DFT results

## Zn₂Pb₃Se₂Te₃ in R3m, no. 160
DFT-PBEsol results
average volume per atom: 26.9 Å³ per atom